Computed values

compound, system, method, remark, initial-state oxygen 1s core-electron binding energy minus its mean value in the film without defects [eV], "O 1s binding energy shift without final-state effects, relative to the same atom in the absence of the defect [eV]"
underdense amorphous InGaZnO₄ of density 4.75 g/cm³, "O atom (neighbours Zn at 1.85 Å (which has 3 O), Ga at 1.89 Å (4 O), In at 2.12 Å (3 O); 2.71 Å from the defect) at an O vacancy holding one H (charge +1; as H on metal; the missing O was bonded to 2 In and 1 Zn; nearest metals In at 2.1 Å, Zn at 2.5 Å, In at 2.6 Å, Zn at 2.9 Å and Zn at 3.7 Å)", r2SCAN, "not checked against measurements; a learned potential made the glass; without the cell's charged background, about 0.2 eV higher per unit of positive charge; with the core hole its sign may differ", 0.37, 0.65